Computed values

At the harmonic transition-state theory on RPBE//rev-vdW-DF2 level, H loss from adsorbed cyclopentadienyl to give cyclo[CCHCHCHCH]* and H* on Si-terminated TaSi2(10-12) shows a log10(kf/s⁻¹) at 200 °C of 5.7, a log10(kf/s⁻¹) at 300 °C of 7.1, a log10(kf/s⁻¹) at 400 °C of 8.1 and a 300 °C reverse rate constant per site at unit coverages, log10(k/s⁻¹) of 5.4.
At the DD-r²SCAN level, an interstitial hydrogen atom adjacent to scandium on the hafnium site (H_i–Sc_Hf) in monoclinic hafnium oxide (total magnetic moment 1 μB for q = -1 and 0 μB for q = -2) (remark: one charge is never the lowest (negative U); the pair isn't bound at some charges; one vibration describes it poorly; the carrier changes its orbital on the way; such barriers missed their lab check, and real ones can be far lower) shows an electron capture barrier from Marcus theory (initial charge state -1) of 0.03 eV.
According to r2SCAN meta-GGA, an O atom (bonded to 1 In and 3 Zn; 3.90 Å from the defect) at an O vacancy holding one H (charge +1; as H on metal; the missing O was bonded to 3 In and 1 Zn; nearest metals In at 2.1 Å, In at 2.1 Å, In at 2.5 Å, Zn at 2.7 Å and Ga at 3.1 Å) in a-InGaZnO4 cooled at a rate of 3 × 10¹² K/s (remark: such values missed their lab check; a learned potential made the glass) has a ¹⁷O NMR quadrupolar coupling parameter C_Q of -1.90 MHz and a quadrupolar asymmetry parameter ηQ of 0.39.
At the r²SCAN on r²SCAN+rVV10 geometries level, a C atom (bonded to 3 H and C; one of 2 alike) of intact adsorbed AlMe2(OiPr) on OH-terminated amorphous Al2O3 (7.2 OH nm⁻²) (adsorbate coverage of 0.90 per nm²) (remark: one small patch, and a learned potential made the glass; the surface is metastable, as it has a lower form; a bond of the surface opens) shows an atoms-in-molecules (AIM) charge on C in the ground state of 0.02 e, a q_Bader(C) with the core hole (hole charge included) of -1.10 e, a Bader electrons gained by the adsorbate upon core-hole creation (overestimates the charge transfer) of 0.07 and a peak-to-peak variation of the initial-state carbon 1s shift among like atoms of 0.07 eV.
At the optB88-vdW//rev-vdW-DF2 level, Ti(NH2)I adsorbed on N/Ti-terminated TiN(100) (remark: the same calculation in rev-vdW-DF2 missed its lab check) shows a formation energy taking Ti(s), HI(g), NH3(g) and H2(g) as the reference states of -3.09 eV.
At the r²SCAN on r²SCAN+rVV10 geometries level, a Cl atom (in Cl3Si; bonded to Si; one of 2 alike) of reacted SiCl4 (split into Cl3Si (on Al and Ni) and Cl (on Al and Ni)) on clean NiAl(110) (adsorbate coverage of 1.08 per nm²) (remark: other products may be lower) shows an atoms-in-molecules (AIM) charge on Cl in the ground state of -0.75 e, a q_Bader(Cl) with the core hole (hole charge included) of -0.05 e, a Bader electrons gained by the adsorbate upon core-hole creation (overestimates the charge transfer) of 0.65 and a peak-to-peak variation of the initial-state chlorine 2p3/2 shift among like atoms of 0.21 eV.
According to PBEsol ΔSCF on r²SCAN+rVV10 geometries, an N atom (in C6H15NSi; bonded to 2 C and Si, and to Ta of the surface) of reacted SiH3(NiPr2) (split into C6H16NSi (on N and Ta) and H (on Ta)) on clean, distorted cubic TaN(100) surface (adsorbate coverage of 0.65 per nm²) (remark: not checked against measurements; the thin slab distorts; the surface is metastable, as it has a lower form; the slab is probably too thin, so it may be 0.4 eV off; other products may be lower) has a ΔEB(N 1s) relative to N bound to 2 C and Si in gaseous SiH3(NiPr2), after adding the work function Φ of the adsorbate-free surface of -1.14 eV.
At the PBE0-D3(BJ)//ωB97X-D3(BJ) level, the gas-phase dissociative ionization e⁻ + nPr → C3H6⁺ + H + 2 e⁻ (parent molecule: propyl radical) (remark: not checked against measurements) shows a thermochemical threshold at 0 K of 10.86 eV.
According to LAK on r²SCAN geometries, an In atom (bonded to 6 O; 3.64 Å from the defect) at interstitial H (charge -1; as H on metal; nearest metals In at 1.9 Å, In at 2.3 Å, In at 2.7 Å, In at 3.2 Å and Ga at 3.4 Å) in non-crystalline In-Ga oxide of metal composition In:Ga = 1:1 (remark: such values missed their lab check, which had only other elements; a learned potential made the glass; usually not the lowest form at this charge) has an indium-115 quadrupolar coupling C_Q of -356 MHz.
At the r²SCAN+rVV10 level, the reaction O-H* + benzaldehyde → O-(benzaldehyde·H)* on amorphous SiO2 surface with an OH density of 4.1 nm⁻² (supercell area of 1.45 nm²) (remark: one patch of a glass that a learned potential made; the slab has a lower form) shows a dTS(H–O) of the bond formed in the reaction of 0.98 angstrom, a dTS(C–O) of the bond formed in the reaction of 2.31 angstrom, an O–H separation at the saddle point for the bond that breaks of 2.07 angstrom, a lower bound on the imaginary frequency of the transition state of 112 cm^-1 and a zero-point correction to the TS energy referenced to the separated reactants of 0.09 eV.
According to HISS, the nitrogen vacancy adjacent to germanium on the silicon site (V_N–Ge_Si) in beta-silicon nitride (N site, CN = 3 (Si), d_avg = 1.74 Å, M = 0 μB (q = -1), 1 μB (q = -2), metastable at q = -1) has a ΔQ in the one-dimensional configuration coordinate diagram (-1/-2) of 1.96 amu^½ Å and a maximum atomic displacement between charge states -1 and -2 of 0.21 angstrom.
According to r²SCAN on r²SCAN+rVV10 geometries, a surface Ir atom (bonded to 9 Ir, and to F of the adsorbate; 0.1 Å above the adsorbate-free surface's top heavy atom) beside adsorbed atomic F on bare Ir(111) slab (adsorbate coverage of 0.98 per nm²) has an atoms-in-molecules (AIM) charge on Ir in the ground state of 0.32 e and a q_Bader(Ir) with the core hole (hole charge included) of 0.13 e.
According to r²SCAN with semicore states, amorphous In-Ga-Zn oxide (In:Ga:Zn = 1:1:4) (defect-free) (remark: such values missed their lab check; a learned potential made the glass) has a mean size of the quadrupole coupling C_Q of ⁶⁷Zn (highest of 4 quenched samples) of 22.3 MHz, a scatter (1σ) of the mean size of the quadrupole coupling C_Q of ⁶⁷Zn (over 4 quenched samples) of 1.6 MHz, a mean size of the quadrupole coupling C_Q of ⁷¹Ga (mean over 4 quenched samples) of 16.5 MHz, a mean size of the quadrupole coupling C_Q of ⁷¹Ga (lowest of 4 quenched samples) of 15.2 MHz, a mean size of the quadrupole coupling C_Q of ⁷¹Ga (highest of 4 quenched samples) of 17.2 MHz and a scatter (1σ) of the mean size of the quadrupole coupling C_Q of ⁷¹Ga (over 4 quenched samples) of 0.9 MHz.
According to ωB97M-V//ωB97X-D3(BJ), the gas-phase ion-pair formation e⁻ + NiHI → NiI⁺ + H⁻ + e⁻ (remark: not checked against measurements; a ground state's spin is unsure) has a thermochemical threshold at 0 K of 9.95 eV.
According to HSE06 on r²SCAN geometries, an O atom (bonded to 2 In, 1 Ga and 1 Zn; 3.52 Å from the defect) at an O vacancy holding one H (charge +1; as H on metal; the missing O was bonded to 3 In and 1 Zn; nearest metals Zn at 1.9 Å, In at 2.1 Å, In at 2.5 Å, In at 2.6 Å and Zn at 3.5 Å) in amorphous In-Ga-Zn oxide (In:Ga:Zn = 2:1:1) (remark: such values missed their lab check; a learned potential made the glass) has a ¹⁷O NMR quadrupolar coupling parameter C_Q of 2.57 MHz.
At the r²SCAN+rVV10 level, the reaction O-H* + HfCp2Me2 → O-Hf(C5H5)Me2* + CpH (HfCp2Me2 = bis(cyclopentadienyl)dimethylhafnium) on amorphous TiO2 surface with an OH density of 4.1 nm⁻² (supercell area of 1.46 nm²) (remark: not checked against measurements; one patch of a glass that a learned potential made) shows a ΔE, separated reactants → adsorbed products of -1.30 eV, a net reaction energy with reactants and products at infinite separation of -0.59 eV, an overall reaction energy, separated reactants to separated products (annealed surface) of -0.70 eV and an E_des of the gaseous product of 0.71 eV.